First-principles data

## CsNaSr2Cl6 in R3
r²SCAN+rVV10 shifted to the HSE06 gap results
refractive index at long wavelengths: 1.60
electronic permittivity: 2.57
refractive index at 589 nm: 1.62
birefringence at long wavelengths: 0.006
birefringence at 589 nm: 0.007
Abbe number: 47

## Ga$_{2}$RuSr$_{2}$ in C2/m, No. 12
r2SCAN meta-GGA results
elastic constant (C11): 47.0 GPa
elastic constant (C12): 28.2 GPa
elastic constant (C13): 18.5 GPa
elastic constant (C22): 68.7 GPa
elastic constant (C23): 34.5 GPa
elastic constant (C33): 85.4 GPa

## C$_{15}$H$_{18}$N$_{2}$O$_{3}$ in P-1, No. 2
r²SCAN+rVV10 results
hole mass (at 3° from [1−10]): 15 m_e

## AlMnAg$_{2}$Se$_{4}$ in I-4, No. 82
r²SCAN+rVV10 results
electrons per atom (filled shells, Ag 4d): 9.8
band centre from the Fermi level (filled shells, Ag 4d): -3.51 eV
electrons per atom (filled shells, Mn 3d): 5.3
band centre from the Fermi level (filled shells, Mn 3d): -2.94 eV
electrons per atom (filled shells, Al 3p): 1.7
electrons per atom (filled shells, Se 4p): 4.8